DFT results

1. rearranged form of amorphous HfO2 with F, then modified (O replaced by 2 F: 0.8 per nm²), recoil ejection of HfF from the surface, kick along the outward normal to the group HfF as a whole, which has 2 Hf-O and 5 Hf-F bonds to the surface and whose Hf lies 1.77 Å below the highest atom, 1.19 nm² cell at 0 K: r2SCAN molecular dynamics (remark: not checked against measurements; a learned potential made the glass) outward E_kin of HfF5 after escape (estimate for 17.59 eV recoil) 1.80 eV, outward E_kin of HfF4 after escape (estimate for 29.31 eV recoil) 15.77 eV